Calculated properties

When the band of the C-C stretch of CH bonded to two C and Pt (mixed with the bend of CH bonded to two C and Pt; the 3rd highest in wavenumber of 3 such; one mode per cell) at the reacting site after the step Pt(MeCp)Me3 → C9H15Pt* + H* (Pt(MeCp)Me3 dissociates at a C-H bond of the ring's methyl) on uncovered (111) face of iridium (simulation cell of 1.0 nm²) is calculated with r2SCAN+rVV10 (remark: such values missed their lab check in r2SCAN+rVV10; the product may have lower forms), the ω_harm is 981 cm⁻¹.
We ran DD-PBE0 on oxygen interstitial defect in amorphous In-Ga-Zn oxide of metal composition In:Ga:Zn = 2:3:1 (per-site values, averaged) (remark: a learned potential made the glass; not checked against measurements; it may sooner change its charge at some sites; a lower hop is often missed) and found that its lowest single-hop barrier (charge -2, the spare oxide ion moves on) is 0.86 eV.
We ran r2SCAN+rVV10 on the band of the bend of OH bonded to Si (mixed with the motion of the slab's own bonds; Si-O stretch of OH bonded to Si; the 2nd highest in wavenumber of 3 such; one mode per cell) at the reacting site before the step O-H* + SiMe3(NMe2) → O-SiMe2(NMe2)* + CH4 on a-SiO2 surface at a coverage of 4.1 OH/nm² (simulation cell of 1.5 nm²) (remark: such values missed their lab check in r2SCAN+rVV10; one small patch, and a learned potential made the glass; less sure, as it couples to atoms that were held) and found that its ω_harm is 870 cm⁻¹.
We ran DFT (r2SCAN) on CoSi2 (fluorite, C1), Σ11 (113)[1-10] symmetric tilt GB, Sn on Co site (solute coverage of one atom per 0.94 nm²) (remark: not checked against measurements) and found that its lowest segregation energy, referenced to a substitutional site in bulk CoSi2 (negative values favour segregation) is -0.78 eV.
When substitutional Ti on the Ga site in zinc-blende GaP (charge -1, spin 1, about Td symmetry, nucleus: Ga with 4 P at 2.33 to 2.37 Å, 3.87 Å from the atom with the most spin, mean of 12 alike) is calculated with hybrid DFT (HSE06) (remark: the isotropic part lacks core polarization), the Fermi contact term for ⁶⁹Ga is 59.9 MHz and the ⁶⁹Ga anisotropic hyperfine parameter b (A∥ = a + 2b) is 1.43 MHz.
When the etch step (*Ge)GeHF2 + HF(g) → *GeH + GeHF3(g) (HF breaking the last Ge-Ge back bond) on (111) surface of germanium with every outermost atom terminated by a single hydrogen atom (in-plane cell area of 1.25 nm²) is calculated with transition-state theory on r2SCAN+rVV10 (remark: this method missed its lab check on barriers), the log10 of the forward rate per vacant site (s⁻¹) from the gas at a reactant partial pressure of 1 Torr and 25 °C is -18.9, the log10 of the forward rate per vacant site (s⁻¹) from the gas at a reactant partial pressure of 1 Torr and 250 °C is -9.4, the log10 of the forward rate per vacant site (s⁻¹) from the gas at a reactant partial pressure of 1 Torr and 600 °C is -4.3, the log10(k/s⁻¹) for barrier crossing from the adsorbed state at 25 °C is -15.4, the log10(k/s⁻¹) for barrier crossing from the adsorbed state at 250 °C is -3.6 and the log10(k/s⁻¹) for barrier crossing from the adsorbed state at 600 °C is 2.8.
We ran HISS on an N vacancy near the interface of pseudomorphic Al0.25Ga0.75N on GaN(0001) (4.2 Å into the GaN from interface 1, the Ga face, (0001), of GaN against Al0.25Ga0.75N, total charge +2, reaction: H in the N vacancy → the vacancy + H on a nearby anion) (remark: one path at one site in one model; the products have a lower arrangement; not checked against measurements) and found that its reverse barrier is 0.99 eV and its reaction energy ΔEr (EFS − EIS) is 1.68 eV.
When the removal of one surface atom as H2O(g) on HBr-covered rutile TiO2(110) (3.5 HBr/nm², initially bare) (cell area 1.15 nm²) is calculated with rev-vdW-DF2//r2SCAN+rVV10 (remark: not checked against measurements; a rebuilt layer, which a real surface needn't reach; an upper bound; sensitive to the slab's thickness), the lowest removal energy found among the sites, with any ligands supplied by the surface is 1.29 eV.
When substitutional Zn on the Al site in rhombohedral perovskite LaAlO3 (ground-state structure at each charge state q) is calculated with hybrid DFT (HSE06) (remark: not checked against measurements), the E(+/0) - E_VBM is 0.38 eV.
When thermal ALD of NiSi on Ni/Si-terminated NiSi(010) (axes b < a < c) from Ni(CH2CHCH2)Cp, then SiH4 (doses: 10 Pa for 2 s then 100 Pa for 10 s, with 5 s purges) is calculated with a mean-field microkinetic model on optB88-vdW//rev-vdW-DF2 (worse than guessing on published processes) (remark: this model missed its lab check; growth from the precursor alone may be false; the precursor already loosens a ligand as it lands; the model has no sink for the precursor's carbon, so any that stays limits growth; saturation is unsure, as dense layers rebuild the surface), the minimum temperature of the ALD window, scanned from 50 to 400 °C is 50 °C.
We ran RPBE on Mn_3 cluster on uncovered β-Mo2N(001) (lowest total energy among the structures sampled, no cluster-surface reaction) (remark: the same calculation in r2SCAN+rVV10 missed its lab check; rests on an intact structure that is metastable against reacting with the surface) and found that its energy gain per atom on clustering of isolated adatoms (positive if clustering is favourable) is 0.24 eV, its energy required to detach a single atom from the cluster onto the bare surface as an isolated adatom is 0.55 eV and its average binding energy per atom of the supported cluster, free-atom reference (positive = bound) is 2.51 eV.
When MoOCl4(ads) → MoOCl3(ads) + Cl(ads) on Mo3Si(110) (Si termination, H precoverage 14.8 nm⁻²) (A = 1.35 nm²) is calculated with harmonic transition-state theory on r2SCAN+rVV10//rev-vdW-DF2 (remark: the same calculation in rev-vdW-DF2 missed its lab check on clean surfaces' barriers; the saddle has no imaginary mode on a rigid slab; the layer rearranges into a higher form than its reference, and a lower one may exist; any barrier to entering the layer is left out; may be too fast, as any rise to the separated fragments isn't counted), the log₁₀ of the reaction probability per gas-surface collision at 300 °C, without blocking by the layer is 0.0.
We ran r2SCAN+rVV10 with HSE06 band edges on Mn on Al's site in Al4Sb3As [P-43m] (an ordered alloy) (remark: this method missed its lab check) and found that its highest stable charge state is 0.00 e and its lowest stable charge state q is -1 e.
We ran r2SCAN-D4/SMD//B3LYP-D4 on the Si(NHSiH3)3-NH2 + NH3 reaction in water (Si–N bond breaking, silicon nitride cluster model) (3 additional explicit H₂O, etchant at 1 mol L⁻¹, associative reaction path) (remark: this method missed its lab check) and found that its G_rel of the 3rd intermediate (adduct, T = 25 °C, zero at isolated reactants) is 58.7 kJ/mol, its Gibbs free energy of the fourth transition state (Si-N bond cleavage) relative to the separated reactants at 25 °C is 65.7 kJ/mol and its product-complex free energy at 25 °C, referenced to the free reactants is 3.3 kJ/mol.
We ran DFT (r2SCAN) on vanadium at the coincidence-lattice interface of molybdenum (110) with the (0001) face of β-phase Si3N4 (substituting on the most compressed Mo site, one solute atom per 1.05 nm², matched at 15:2 surface cells, rotated by 19.5°, Si3N4 strained by 3.6% and 1.5%) (remark: not checked against measurements; an idealized interface, with no sites tried inside the Si3N4) and found that its energy change on moving the solute from a substitutional site in bulk Mo to the segregation site is -0.27 eV.
When the ligand transfer F* + GeCl4 → Cl* + GeFCl3, which hands Cl to a top Hf atom (originally bonded to 5 F and 1 O) on amorphous HfO2 with 6.7 F per nm² (1.19 nm² cell) is calculated with r2SCAN+rVV10 (remark: one patch of a glass that a learned potential made; the surface is metastable, as it has a lower form), the Cl-Hf distance of the newly formed bond in the product is 2.35 Å.